DFT results

WC gives AuKCl2(1 0 0) in C2/m, #12 (t_film = 12.2 Å) an IP of 6.30 eV. HSE03 gives RhNb(0 1 0) in P2_1/m, #11 (t_film = 6.8 Å) (remark: doubtful: it includes the strain energy of another functional's geometry) a γ_surf of 2.57 J/m2. HISS predicts that SnGe2Si5 in Pm, #6 has a calculated largest E_g near the Fermi energy of 0.852 eV and a calculated energy gap between occupied and unoccupied states of 0.852 eV. HSE12s predicts that a neutral Zr-on-Mo antisite defect in In3MoZr4 in P4/mmm, #123 (32-atom supercell) has a mean density of states in a window of roughly ±0.4 eV centred on E_F of 0.564 states/eV per atom. r2SCAN gives a neutral La self-interstitial in Ga7AuLa2 in P-4m2, #115 (30-atom supercell) a maximum change in position of a host atom of 1.689 Å. HSE06 predicts that Sn5NiY3(10-10) in P-62m, #189 (t_film = 6.6 Å) has a mean density of states in a window of roughly ±0.2 eV centred on E_F of 0.341 states/eV per atom. PBEsol predicts that VSiGe in P3_212, #153 has a mean atomic volume of 13.4 Å^3/atom. r2SCAN predicts that AgYS2(1 0 0) in P2/m, #10 (t_film = 19.4 Å) has a γ_surf of 0.40 J/m2. PBEsol gives FeHfScMg(1 1 0) in P4mm, #99 (t_film = 6.5 Å) a γ_surf of 1.46 J/m2. HSE06 gives ScPb in Pnma a mean density of states in a window of roughly ±0.4 eV centred on E_F of 0.518 states/eV per atom. r2SCAN predicts that WTaC in P-3m1, #164 has a mean density of states in a window of roughly ±0.4 eV centred on E_F of 0.331 states/eV per atom. r2SCAN gives Mg2ZnO3 in Cmc21 a mean atomic volume of 11.8 Å^3/atom. SevenNet-0 (machine-learned potential) predicts that InPt2U2(1 0 0) in P4_2/mnm, #136 (t_film = 7.4 Å) has a γ_surf of 1.24 J/m2. r2SCAN predicts that Ga3PAs2(0 1 0) in Cmc2_1, #36 (t_film = 10.2 Å) has a calculated smallest valence-to-conduction band gap at the same k-point of 1.484 eV. PBEsol gives a neutral Al self-interstitial in AlRh4La2Ge3 in P-4m2, #115 (30-atom supercell) a mean density of states in a window of roughly ±0.4 eV centred on E_F of 0.529 states/eV per atom. r2SCAN gives In5Rh in Pmma, #51 a cell length a of 8.901 Å, a cell length b of 4.164 Å and a cell length c of 7.344 Å. r2SCAN predicts that a neutral Cu-on-Y antisite in YAgCuIn in F-43m (32-atom cell, from the pure elements) has an energy of formation of 2.29 eV. PBEsol predicts that Mg6Ir2Rh in P-3m1 has a frequency of the lowest Γ-point optical mode (negative values denote imaginary frequencies) of 67.77 1/cm. r2SCAN+SOC predicts that a neutral Te vacancy (next to 2 Sn and 3 Y) in YAgSnTe3 in P21/m (24-atom cell, from the pure elements) has an energy of formation of 2.97 eV. r2SCAN gives the (001) surface of PtAg8 in I4/mmm (8.0 Å film) a γ_surf of 1.13 J/m2. r2SCAN+D3(BJ) predicts that Ir2RhTe6 in C2/m, #12 has a formation energy per atom of -0.40 eV per atom. PBEsol predicts that a neutral O self-interstitial in Zn2Hg2OF6 in Fd-3m, #227 (44-atom supercell) has a calculated largest E_g near the Fermi energy of 0.544 eV and a calculated energy gap between occupied and unoccupied states of 0.544 eV. PET-OMAD-S (machine-learned potential) predicts that Y2SSeH2 in P-3m1, #164 has a modulus of rigidity (Hill average) of 80.96 GPa, a VRH Young's modulus of 185.3 GPa, a C11 of 202.6 GPa, a C12 of 41.78 GPa, a C13 of 22.31 GPa and a C33 of 205.1 GPa. r2SCAN+rVV10 predicts that an Ag atom occupying a Mn lattice site in a sheet of MnCa2I6 (site fraction 1/4) has a total spin magnetic moment of the cell of 16 μB and a maximum spin magnetic moment on a single atom of 4.655 μB. r2SCAN predicts that SrBaF2(11-20) in R-3m, #166 (t_film = 11.0 Å) has a γ_surf of 0.41 J/m2. LDA predicts that ZnAuNi2 in Pmmn, #59 (remark: doubtful: it includes the strain energy of another functional's geometry) has a formation energy per atom of -0.10 eV per atom. optB86b-vdW gives Ir2RuW3 in P4/mmm, #123 a mean density of states in a window of roughly ±0.2 eV centred on E_F of 0.660 states/eV per atom. r2SCAN predicts that a neutral Pt interstitial in BaPtAl6 in P4/mmm (32-atom cell) has a mean density of states in a window of roughly ±0.4 eV centred on E_F of 0.281 states/eV per atom. LDA predicts that Ga2Ca3Ge2 in Immm, #71 has a mean density of states in a window of roughly ±0.4 eV centred on E_F of 0.297 states/eV per atom. optPBE-vdW predicts that Cs5HF4(1 1 0) in I4/m, #87 (t_film = 6.7 Å) has an E_vac − E_CBM of 1.47 eV. LDA gives a Sn atom occupying a Hf lattice site in hafnon (hafnium(IV) silicate) (site fraction 1/6) (remark: doubtful: it includes the strain energy of another functional's geometry) a substitution energy E_sub of 6.59 eV. r2SCAN predicts that orthorhombic UB2C(0 0 1) (t_film = 12.2 Å) has a mean nearest-neighbour distance of 1.735 Å, a distance between the top and bottom atomic planes of the slab of 10.78 Å and a minimum nearest-neighbour distance of 1.473 Å.